Computed values

compound  symmetry  method  remark  formation energy [eV/atom]
SnInTa6  Pm-3, cubic  hybrid DFT (HSE06)  doubtful: it includes the strain energy of another functional's geometry  -0.02